DFT results

1. Cu2HgSnTeS3 in I-42m, No. 121, configurationally random alloy: HSE06 theoretical band gap 0.58 eV
2. tetragonal Sc2Co in I4/mcm, No. 140, (101) slab, terminated by half a layer of Co over Sc: r2SCAN outward relaxation of surface Co atoms relative to the slab center -1.28 Å
3. marcasite-type RuSb2 in Pnnm, No. 58, H_{i} defect, optimal growth conditions for forming the defect: r²SCAN with HSE06 band edges (remark: further charges may be stable) formation energy with the Fermi level at midgap 1.06 eV
4. BaNb2O6 in C2221, (010) surface, ending in 4 O over 2 O: r2SCAN E − E_VBM of occupied surface states 0.80 eV, azimuthally averaged tensile surface stress 2.2 N/m
5. monoclinic CuBeGaSe3 in Cm, No. 8, Mg_{Ga} defect: r²SCAN with HSE06 band edges acceptor ionization energy (−/0) 0.12 eV, trap depth Ec − Et (−/0) 1.67 eV
6. rhombohedral BaNiF6 in R-3m, No. 166, (11-20) slab, terminated by 2 F over BaNiF2: r²SCAN+U theoretical surface electronic gap 2.23 eV
7. orthorhombic SrCu2O3 in Cmmm, No. 65, (001) slab, terminated by half a layer of Sr over Cu2O3, from the bulk band edges: HSE06 IP 2.68 eV
8. orthorhombic As2Se3 in Pnma, No. 62, V_{As} defect, 4c site (0.05, 0.25, 0.17), most favorable growth conditions for this defect: r²SCAN+rVV10 with HSE06 band edges (remark: The perfect crystal gains by a distortion that a defect or a carrier set off in another calculation, so it is probably unstable at 0 K, and these numbers are for the undistorted form) formation energy (charge +1, Fermi level at VBM) 0.20 eV, formation energy (charge -1, Fermi level at VBM) 1.68 eV, formation energy (charge -2, Fermi level at VBM) 2.50 eV, formation energy (charge -3, Fermi level at VBM) 2.56 eV
9. MgCd3Te4 in Amm2, Te on Cd's site, site 2a at 0 0 0.5: r²SCAN+rVV10 with HSE06 band edges trap level Et − Ev (+/2+) 0.25 eV, trap depth Ec − Et (+/2+) 1.67 eV, trap level Et − Ev (0/+) 0.55 eV, donor ionization energy (0/+) 1.36 eV, acceptor ionization energy (−/0) 1.39 eV, trap depth Ec − Et (−/0) 0.53 eV
10. Ca4AsPO in I4mm, P vacancy: r²SCAN with HSE06 band edges (remark: further charges may be stable) ZPL energy for hole capture by the +1 charge state 1.02 eV, relaxation energy for hole capture in charge state +1 0.51 eV, mean phonon energy Eph for capture of a hole by the +1 charge state 30 meV, lower limit of the Huang-Rhys parameter for hole capture at q = +1 17.3, classical barrier ΔEb for non-radiative hole capture in the +1 charge state 0.13 eV, peak photon energy emitted if hole capture by the +1 charge state is radiative 0.51 eV
11. tetragonal Cd2GeSiAs4 in I-4, No. 82, V_{Ge} defect: r²SCAN+rVV10 with HSE06 band edges (remark: further charges may be stable) ZPL energy for hole capture by the -3 charge state 0.80 eV, relaxation energy for hole capture in charge state -3 0.11 eV, mean phonon energy Eph for capture of a hole by the -3 charge state 16 meV, lower limit of the Huang-Rhys parameter for hole capture at q = -3 6.5, classical barrier ΔEb for non-radiative hole capture in the -3 charge state 1.13 eV, peak photon energy emitted if hole capture by the -3 charge state is radiative 0.69 eV
12. monoclinic SrCaYRuO6 in Pc, No. 7, (010) slab, terminated by O over O and Ca, from the bulk band edges: r2SCAN E_vac − E_CBM 4.32 eV
13. trigonal Nb7S8 in P3m1, No. 156, (10-11) slab, terminated by 2 S over Nb: r2SCAN work function Φ 3.79 eV
14. half-Heusler MgAuSn, (110) slab, terminated by MgAuSn over MgAuSn: r2SCAN azimuthally averaged tensile surface stress 0.8 N/m
15. Ba5Nb2O9(O2) in C2/c, (11-1) surface, ending in O over Ba3O4: r2SCAN outward relaxation of surface O atoms relative to the slab center -0.60 Å
16. trigonal BaLaPt2Zn2 in P-3m1, No. 164, (10-10) slab, terminated by Zn (out of PtZn) over Pt (out of PtZn) and BaLa: r2SCAN outward relaxation of surface Zn atoms relative to the slab center -0.15 Å
17. hexagonal CeAuGe in P6_3mc, No. 186, (10-12) slab, terminated by Au over Ge and 2 Ce and, on the other side, terminated by Ge over Au and 2 Ce: r2SCAN average surface energy of the two slab faces 1.07 J m-2, directionally averaged mean tensile surface stress f 0.9 N/m
18. rhombohedral MgHgO2 in R-3m, No. 166, O_{i} defect: HSE06 trap level Et − Ev (0/+) 0.57 eV, donor ionization energy (0/+) 2.64 eV, trap level Et − Ev (2−/0) 2.80 eV, trap depth Ec − Et (2−/0) 0.41 eV
19. α-CaSiO3 in C2/c, No. 15, Li_{Ca} defect, 4e site (0, 0.66, 0.25): HSE06 (remark: further charges may be stable) acceptor ionization energy (−/0) 0.78 eV, trap depth Ec − Et (−/0) 5.76 eV
20. tetragonal Mn5GeB2 in I4/mcm, No. 140, (001) slab, terminated by Ge over 2 Mn and, on the other side, terminated by 2 Mn over MnB2: r2SCAN average surface energy of the two slab faces 1.67 J m-2, directionally averaged mean tensile surface stress f 1.1 N/m
21. tetragonal Nb5GaSb2 in I4/mcm, No. 140, (110) slab, terminated by 2 Nb over Sb: r2SCAN work function Φ 3.93 eV
22. tetragonal Sr3GeO5 in P4/ncc, No. 130, Ni_{Ge} defect, optimal growth conditions for forming the defect: r²SCAN with HSE06 band edges (remark: further charges may be stable) formation energy (charge 0, Fermi level at VBM) 0.96 eV, formation energy (charge -1, Fermi level at VBM) 2.09 eV, formation energy (charge -2, Fermi level at VBM) 5.11 eV, formation energy (charge -3, Fermi level at VBM) 9.73 eV, formation energy (charge -4, Fermi level at VBM) 15.16 eV
23. monoclinic Sr2SiS4 in P2_1/m, No. 11, (011) slab, terminated by SrS over S, from the bulk band edges: HSE06 IP 5.76 eV
24. tetragonal Sr3Te2S in I4/mmm, No. 139, N_{Te} defect, optimal growth conditions for forming the defect: r²SCAN+rVV10 with HSE06 band edges formation energy (charge +2, Fermi level at VBM) 2.83 eV, formation energy (charge 0, Fermi level at VBM) 1.84 eV, formation energy (charge -1, Fermi level at VBM) 2.92 eV
25. Mg2GeSiN4 in Pmn21, Al on Mg's site, in the growth that favours it most: r²SCAN with HSE06 band edges formation energy with the Fermi level at midgap 0.55 eV
26. mullite-type Bi2Ga4O9, (010) slab, terminated by Bi (out of BiGa) over 2 O, Ga (out of BiGa), O, O, Ga2O, O, O, BiGa, 2 O, 2 O, BiGa and O, from the bulk band edges: HSE06 E_vac − E_CBM 2.55 eV
27. beta-Ga2O3, Li_{Ga}–Zr_{Ga}: HSE06 (remark: another spin is within 0.1 eV) net spin magnetic moment ms at defect charge +2 3 Bohr magnetons
28. kyawthuite (BiSbO4), N_{O} defect, Wyckoff site 8f, x = 0.19, y = 0.46, z = 0.68, optimal growth conditions for forming this defect: r²SCAN with HSE06 band edges formation energy with the Fermi level at midgap 3.22 eV
29. Si, interstitial C (C_{i}) diffusion, diamond-cubic, net charge 0: CCSD(T) embedded in RPA+ (remark: The program warned of gap_may_close) energy barrier for migration in three dimensions 0.62 eV
30. cubic Y2O3, N_{O} defect: HSE06 trap level Et − Ev (2+/4+) 1.28 eV, trap depth Ec − Et (2+/4+) 4.38 eV, trap level Et − Ev (0/2+) 1.78 eV, trap depth Ec − Et (0/2+) 3.88 eV, acceptor ionization energy (−/0) 2.44 eV, trap depth Ec − Et (−/0) 3.22 eV
31. Ga2TeS2 in I41md, Ni on Ga's site: r²SCAN+rVV10 with HSE06 band edges emission linewidth at room temperature for electron capture by the 0 charge state 0.28 eV
32. tetragonal TlCl2 in I4_1/a, No. 88, (101) slab, terminated by TlCl over Cl, from the bulk band edges: HSE06 IP 7.24 eV